Calculated properties

| Formula | Symmetry | Case | Functional | Remark | Result | experiment |
|---|---|---|---|---|---|---|
| GdY3Lu4O12 | Pm, monoclinic | - | HSE06 hybrid DFT | - | electron effective mass m* 0.45 m_0 | - |
| HgAt2 | I-42d, tetragonal | - | HSE06 hybrid DFT | - | formation enthalpy -0.67 eV/atom | - |
| Cd5Hg2Te7 | R3m | - | DFT-LDA | doubtful: it includes the strain energy of another functional's geometry | formation enthalpy -0.22 eV/atom | - |
| Fe3Pt2Co5 | P4/mmm | - | r2SCAN meta-GGA | doubtful: it includes the strain energy of another functional's geometry | formation enthalpy -0.16 eV/atom | - |
| Te2SbAsCl2 | Cm, monoclinic | - | HSE06+D3(BJ) | - | calculated direct band gap 1.244 eV; G_VRH 18.07 GPa; E_VRH 45.18 GPa; ν_VRH 0.250 | - |
| AlB2-type TaB2 | P6/mmm | - | rSCAN | doubtful: it includes the strain energy of another functional's geometry | formation enthalpy -0.69 eV/atom | formation enthalpy -209.2 kJ/mol (298 K) |
| RuCo4NiGa2 | R-3m, rhombohedral | - | PBEsol+DMFT | - | largest screened d-shell local moment in the paramagnetic phase 0.848 μB; maximum instantaneous local moment of a d shell 1.644 μB; mass enhancement factor 2.426 | - |
| WIr3Co2 | C2/m, monoclinic | -2.25% uniaxial strain parallel to [001] | MACE-MPA-0 (machine-learned potential) | - | atomic volume 13.6 Å³ per atom | - |
| CaCoRuGe2 | I-4m2, tetragonal | - | MACE-MPA-0 (machine-learned potential) | - | atomic volume 17.6 Å³ per atom | - |
| BaBi4O6Br2 | I4/mmm, tetragonal | - | BEEF-vdW | - | D(E) averaged from about 0.4 eV below to about 0.4 eV above E_F 0.212 states/eV per atom | - |
| RbAmO2F2 | R-3m | +2.25% biaxial strain in the (11-20) plane | DFT (PBEsol) | doubtful | D(E) averaged from about 0.2 eV below to about 0.2 eV above E_F 0.925 states/eV per atom; degree of spin polarisation around E_F 100 % | - |
| In5AlP4Sb2 | P3m1 | on the lattice of In5AlAs4Sb2 | DFT-LDA | - | calculated electronic band gap 0.00 eV | - |
| Sn2Cd2SeTe3 | I4/mmm, tetragonal | - | PET-OMAD-S (machine-learned potential) | without LO-TO splitting | highest phonon wavenumber at q = 0 (without LO–TO splitting) 118 cm-1 | - |
| Cr3Fe5 | Cmmm, orthorhombic | under biaxial strain of -1% in the (001) plane | mBEEF | doubtful | net spin moment 0.67 Bohr magnetons per atom | - |
| Al2Ga2S5Se | C2, monoclinic | under biaxial strain of -1.5% in the (001) plane | HSE06 hybrid DFT | - | calculated electronic band gap 2.00 eV | - |
| Bi3Sb2Se2 | C2/m, monoclinic | - | DFT (PBEsol) | - | D(E) averaged from about 0.2 eV below to about 0.2 eV above E_F 0.312 states/eV per atom | - |
| TaNi7 | Fm-3m, cubic | -3% uniaxial strain parallel to [110] | r2SCAN-L | - | D(E) averaged from about 0.2 eV below to about 0.2 eV above E_F 1.042 states/eV per atom | - |
| Pd3SeS3Te2 | P3m1, trigonal | - | vdW-DF3-opt2 | doubtful: it includes the strain energy of another functional's geometry | formation enthalpy -0.30 eV/atom | - |
| Mg2Ge2P3As | Pm, monoclinic | -1% uniaxial strain parallel to [001] | r2SCAN0 | - | atomic volume 22.4 Å³ per atom | - |
| ScAl5As5Se | P1, triclinic | - | DFT (PBEsol) | - | formation enthalpy -0.47 eV/atom | - |
| Pd8Sn3 | C2/m, monoclinic | - | r2SCAN+D3(BJ)-ATM | doubtful: the average over energy may be far from the value at the Fermi level itself, and can even change the other way | D(E) averaged from about 0.4 eV below to about 0.4 eV above E_F 0.389 states/eV per atom | - |
| Ni3Au3Ga2 | Pmmm, orthorhombic | - | r2SCAN meta-GGA | - | bulk modulus 170 GPa | - |
| Mn3NbCd8 | P3m1, trigonal | external pressure of 10 GPa | r2SCAN meta-GGA | - | net spin moment 0.81 Bohr magnetons per atom | - |
| ordered MgW0.5Mo0.5 | P4mm, tetragonal | - | r2SCAN meta-GGA | - | D(E) averaged from about 0.2 eV below to about 0.2 eV above E_F 0.658 states/eV per atom; mean magnitude of the group velocity on the Fermi surface 3.692 10⁵ m/s | - |